Computed values

Q: What does RPBE give for a Si dangling bond (backed by three Si, a centre of the Pb family) near the interface of Si0.75Ge0.25(110)/SiO2 interface with Si0.75Ge0.25 pseudomorphically strained to Si (0.9 Å into the Si0.75Ge0.25 from interface 1, total charge 0, reaction: Si• + H2S → Si-SH + H) (remark: one path at one site in one model; the bonds that change differ from those named; the released atom ends up bonded, not free; the products have a lower arrangement; not checked against measurements)?
A: The relative energy of the final state (zero: separated neutral dangling bond and H2S gas molecule) is 1.31 eV.